DFT results

- I1 K3 Li2 O6 in #12: DFT (r2SCAN) nearest neighbours (I–O) 1.90 Å, nearest neighbours (Li–O) 1.98 Å, nearest neighbours (K–O) 2.63 Å
- Br5 Cs3 I2 Sn2 in #139: r²SCAN+rVV10 nearest neighbours (Sn–Br) 2.89 Å, nearest neighbours (Sn–I) 3.12 Å, nearest neighbours (Cs–I) 3.81 Å, nearest neighbours (Cs–Br) 3.82 Å
- Ac2 Hf1 N2 Se2 in #139: DFT (r2SCAN) nearest neighbours (Hf–N) 2.18 Å, nearest neighbours (Hf–Se) 2.77 Å, nearest neighbours (Ac–N) 2.84 Å
- Ba2NpCmO6 in #225: DFT (r2SCAN) nearest neighbours (Np–O) 2.12 Å, nearest neighbours (Cm–O) 2.29 Å, nearest neighbours (Ba–O) 3.12 Å
- Cr1 Fe1 Mn1 Se4 in #91: DFT (r2SCAN) nearest neighbours (Mn–Se) 2.46 Å, nearest neighbours (Cr–Se) 2.55 Å, nearest neighbours (Fe–Se) 2.57 Å
- B1 Be2 F2 K1 O3 in #167: DFT (r2SCAN) nearest neighbours (B–O) 1.37 Å, nearest neighbours (Be–F) 1.52 Å, nearest neighbours (K–F) 2.74 Å
- P1 Si1 W2 in #99: DFT (r2SCAN) nearest neighbours (W–P) 2.50 Å, nearest neighbours (W–Si) 2.51 Å
- Cu2 Ga8 Ni3 in #65: DFT (r2SCAN) nearest neighbours (Cu–Ga) 2.43 Å, nearest neighbours (Ni–Ga) 2.46 Å
- Ba2 Ge1 N1 Sn1 in #11: r²SCAN+rVV10 nearest neighbours (Ge–N) 1.86 Å, nearest neighbours (Ba–N) 2.66 Å, nearest neighbours (Sn–Ge) 2.68 Å
- W3 Zr4 in #191: DFT (r2SCAN) nearest neighbours (W–W) 2.65 Å, nearest neighbours (Zr–Zr) 2.66 Å
- Cu3Mg(OH)6Cl2 in R-3m: DFT (r2SCAN) nearest neighbours (O–H) 0.98 Å, nearest neighbours (Cu–O) 1.98 Å, nearest neighbours (Mg–O) 2.09 Å, nearest neighbours (H–Cl) 2.10 Å
- Cl6 Cs1 V2 in #12: r²SCAN+U+rVV10 nearest neighbours (V–Cl) 2.43 Å, nearest neighbours (Cs–Cl) 3.41 Å